Calculated properties

Ni3PtSe8 (space group R-3m) was studied in DFT-HSE06, where its calculated energy gap including spin-orbit interaction equals 0.00 eV.
Within DFT-r2SCAN, chromium cobalt aluminum boride (CrCoAlB2) (space group Amm2) is found to have a chromium 3d density of states at the Fermi energy per eV per chromium atom of 0.49, a cobalt 3d density of states at the Fermi energy per eV per cobalt atom of 0.43, an aluminum 3p density of states at the Fermi energy per eV per aluminum atom of 0.063 and a boron 2p density of states at the Fermi energy per eV per boron atom of 0.069.
Within DFT-r2SCAN, intermetallic Y4Ag3Au (space group P4/mmm) is found to have an unscreened free-carrier plasma energy ħω_p of 4.92 eV, a smallest principal Drude plasma energy ħω_p of 4.70 eV, a first (lowest) plasmon energy of 11.52 eV, a plasmonic figure of merit −ε′/ε″ at 633 nm of 0.66, a percentage of solar radiation absorbed by an opaque slab of 38 % and a daylight transmittance of a 10 nm film of 55 %.
intermetallic Fe2CuAl2 (space group R-3m) was studied in DFT-r2SCAN, where its ε″ (interband, 0.5 eV) equals 60, its ε″ (interband, 0.75 eV) equals 40, its ε″ (interband, 1 eV) equals 32, its ε″ (interband, 1.25 eV) equals 35, its ε″ (interband, 1.5 eV) equals 30 and its ε″ (interband, 2 eV) equals 22.
K3Ac2NpTe6 (space group C2/m) was studied in r2SCAN+rVV10, where its average net Bader charge per K atom equals 0.80 e, its average net Bader charge per Ac atom equals 1.91 e, its average net Bader charge per Np atom equals 1.71 e and its average net Bader charge per Te atom equals -1.32 e.
Within DFT-r2SCAN, intermetallic Tb6Mn23 (space group Fm-3m) is found to have an electron count per formula unit in the interstitial region of 0.19.
Within DFT-r2SCAN, La3Co2Ga9 (space group Immm) is found to have a DOS(E_F) of 0.26 per eV per atom.
intermetallic HfCoRh2 (space group P4/mmm) was studied in DFT-r2SCAN, where its mean imaginary dielectric constant ε₂ due to interband transitions at wavelengths of 800 to 2500 nm equals 24.
strontium zinc chloride (SrZn2Cl6) (space group C2/c) was studied in r2SCAN+rVV10, where its VB1–VB2 splitting equals 0.01 eV.
Within DFT-r2SCAN, intermetallic ZrCuZn (space group P-6m2) is found to have a Zr 4d PDOS per atom integrated over occupied states of 3.5, a centre of gravity of the occupied Zr 4d states with respect to the Fermi energy of -2.06 eV, a Cu 3d PDOS per atom integrated over occupied states of 9.7, a centre of gravity of the occupied Cu 3d states with respect to the Fermi energy of -3.30 eV, a Zn 3d PDOS per atom integrated over occupied states of 9.9 and a centre of gravity of the occupied Zn 3d states with respect to the Fermi energy of -7.45 eV.
Within r2SCAN+U shifted to the HSE06 gap, corkite (PbFe3PO14SH6) is found to have a zero-frequency electronic refractive index of 1.86, an optical permittivity ε_opt of 3.47, an optical constant n at 589 nm of 1.91, a long-wavelength Δn of 0.031, a birefringence at 589 nm of 0.033 and a reciprocal dispersive power of 22. Measurements on PbFe3PO14SH6 (R3m) find a refractive index of 1.93 (corkite, at 589 nm, in the basal plane).
C4H8N2O2 (space group Pbca) was studied in r2SCAN+rVV10 shifted to the HSE06 gap, where its photon energy at which the direct absorption coefficient reaches 1 μm⁻¹ equals 6.15 eV, its calculated blueshift of the absorption onset from the bandgap equals 0.11 eV, its photon energy at which the direct absorption coefficient reaches 10 μm⁻¹ equals 6.31 eV, its α_dir(589 nm) equals 0.00 per μm and its η_max of an ideal 0.5 μm thick solar cell (direct transitions only) equals 0.0 %.